DFT results

tetragonal Na₂AlH₅ (P4/mmm), biaxial ε_∥ = +1.2%, (110) plane
functional: DD-PBE0
calculated energy gap: 4.32 eV

rhombohedral Ag₃GeF₇ (R3m), uniaxial [112̄0] strain of +3%
functional: PBEsol
electron band mass: 0.44 m0

tetragonal Pb₂CaNSb (P4/mmm)
functional: PET-OMat-S (machine-learned potential)
heat of formation: -0.14 eV per atom

tetragonal Cr₅W₂ (I4/mmm)
functional: vdW-DF2
heat of formation: 0.09 eV per atom